{"formula": "Ba6Na2CdIn3", "sg": "No. 71", "xc": "BEEF-vdW", "remark": "doubtful: it includes the strain energy of another functional's geometry", "formation energy [eV/atom]": -0.28}
{"formula": "In2Al5N4As3", "sg": "No. 160", "xc": "r²SCAN+SOC", "formation energy [eV/atom]": -0.67}
{"formula": "CuNi2Co3", "sg": "No. 123", "xc": "r²SCAN+rVV10", "formation energy [eV/atom]": 0.03}
{"formula": "Cd2Hg2S3Se", "sg": "No. 38", "xc": "DFT (LDA)", "remark": "doubtful: it includes the strain energy of another functional's geometry", "formation energy [eV/atom]": -0.44}
{"formula": "SrCoO2", "sg": "P3121", "xc": "r²SCAN+rVV10", "formation energy [eV/atom]": -2.04}
{"formula": "Ca2MgTeO6", "sg": "No. 12", "xc": "DFT-r2SCAN", "formation energy [eV/atom]": -2.53}
{"formula": "InBi3Ta4O16", "sg": "No. 1", "xc": "DFT-PBEsol", "formation energy [eV/atom]": -2.30}
{"formula": "Ti3C", "sg": "Cmmm", "xc": "MACE-MPA-0 (machine-learned potential)", "formation energy [eV/atom]": -0.44}